Calculated properties

According to PBEsol+DMFT, Sr₈Ir₄Fe₃Co in R3m has a calculated energy band gap of 0.0 eV.
At the HSE12 level, MgCr₃VS₈ in R3m shows a largest on-site spin moment of 3.057 μB.
According to DFT-r2SCAN, Ag3HfF7 in Cm (+2.4% uniaxial strain along [100], other dimensions held) (remark: doubtful) has a harmonic mean of the directional hole effective masses of 8.905 m0.
According to BEEF-vdW, Ti2WMn3 in P4/mmm has a calculated energy band gap of 0.0 eV.